DFT results

Formula & Space group & Method & Mean plasma frequency [eV] \\
\hline
Y$_{2}$PBr$_{2}$ & P$\bar{3}$m1 & r²SCAN, from the Fermi surface & 3.40 \\
Nb$_{2}$BCl$_{2}$ & P$\bar{3}$m1 & r²SCAN+rVV10, from the Fermi surface & 3.97 \\
MoPd4 & I4/m & r²SCAN, from the Fermi surface & 4.11 \\
Al$_{12}$Ti$_{20}$N$_{13}$ & P3m1 & r²SCAN, from the Fermi surface & 2.96 \\
La$_{6}$Ge$_{3}$I$_{5}$ & C2/m & r²SCAN+rVV10, from the Fermi surface & 1.69 \\
SnGa$_{2}$Ru & P4$_{2}$/mnm & r²SCAN, from the Fermi surface & 0.97 \\
Pd$_{2}$Nb$_{2}$Ta & I4/mmm & r²SCAN, from the Fermi surface & 5.11 \\
Y$_{2}$CI & P6$_{3}$/mmc & PBE, from the Fermi surface & 2.81 \\
Ta$_{2}$TiS$_{6}$ & P$\bar{3}$1m & r²SCAN, from the Fermi surface & 4.03 \\
Ta$_{2}$InS$_{4}$ & R$\bar{3}$m & r²SCAN+rVV10, from the Fermi surface & 3.36 \\
Sn$_{2}$RuZr$_{5}$ & I4/mcm & r²SCAN+rVV10, from the Fermi surface & 2.40 \\
Bi$_{2}$Pd$_{2}$Ba & P4/nmm & PBEsol, from the Fermi surface & 3.94 \\
Rh$_{2}$HfMg & Fm$\bar{3}$m & r²SCAN, from the Fermi surface & 3.09 \\
Mo3Re2C & P4132 & r²SCAN, from the Fermi surface & 2.23 \\
Cu$_{4}$CaAs$_{2}$ & R$\bar{3}$m & r²SCAN+rVV10, from the Fermi surface & 3.30 \\
LaMgNiAgIn2 & Cmcm & r²SCAN, from the Fermi surface & 3.52 \\